Calculated properties

## CsNa$_{2}$FeO$_{3}$ [Pmmn]
r²SCAN results
largest atomic spin magnetic moment: 3.600 Bohr magnetons

## ScTiO$_{3}$ [R-3c]
GGA-PBEsol results
mean atomic volume: 10.7 Å3/atom